Simulation summary

We ran HISS on a regular Si-O bond near the interface of SiO2 on GaN(1-100) (1.3 Å into the amorphous SiO2 from interface 1, total charge 0, reaction: among the atoms of Si-O + a free H atom, a step that forms O-H) (remark: one path at one site in one model; a more direct path may be much lower; not checked against measurements) and found that its transition-state energy relative to the neutral site plus a free H atom is 1.52 eV.